PET-OMat-S (machine-learned potential) predicts that Zr2WHfSi4 (Pm) (remark: without LO-TO splitting) has a highest-frequency Γ mode without LO–TO splitting of 404 cm-1.
optB88-vdW gives MoSeTe (P-3m1) (-3.6% biaxial strain in the (0001) plane) (remark: without LO-TO splitting) a highest-frequency Γ mode without LO–TO splitting of 315 cm-1.
PBEsol predicts that a 2D form of InI has a directional harmonic mean hole mass ⟨1/m_h*⟩⁻¹ of 0.282 m₀.
PBEsol predicts that ordered Mg0.5Zn0.5S0.5Se0.5 (P3m1) has a bulk modulus of 61 GPa.
PBE predicts that AlPrO2S (P4/mmm) (remark: doubtful) has a DOS within ~0.2 eV of E_F of 1.281 states/eV per atom.
PBEsol predicts that baddeleyite-type TiO2 (P21/c) (+1.6% biaxial strain in the (001) plane, other dimensions held) has an energy relative to the unstrained structure of 6.925 meV atom⁻¹ and an average in-plane stress (tensile positive) of 7.433 GPa.
PBEsol gives InGa4AlN6 (Cm) a directional harmonic mean hole mass ⟨1/m_h*⟩⁻¹ of 0.487 m₀.
PET-OMat-S (machine-learned potential) predicts that NiAgCo6 (P-6m2) has a formation energy of 0.2 eV per atom.
PBE gives Cd3SSeTe (Cm) (Cm order with 57% unlike pairs) a volume per atom of 30 Å³ per atom.
PBE+U gives NiAsVO5 (C2/c) a formation energy of -1.9 eV per atom.
PBEsol predicts that Na2Mg3P2S (P4/mmm) (-2.4% biaxial strain in the (001) plane) has a volume per atom of 18 Å³ per atom.
rigid-ion Morse (force field) gives Zr3Sr2BaO9 (P4/mmm) a G_H of 101.4 GPa, a VRH Young's modulus of 256.4 GPa, a stiffness matrix element C11 of 391.4 GPa, a stiffness matrix element C12 of 76.46 GPa, a stiffness matrix element C13 of 75.49 GPa and a stiffness matrix element C33 of 391.9 GPa.